r2SCAN+rVV10 predicts that the reaction SiH2Cl2(g) + H* → SiHCl2* + H2(g) (exchange with a surface group; the two bonds swap partners) at a surface Sn atom next to Ge on H-covered Ge(001)-2×1 (2.56 nm² cell) has a Si–Sn distance for the bond formed in the reaction, in the product of 2.57 Å.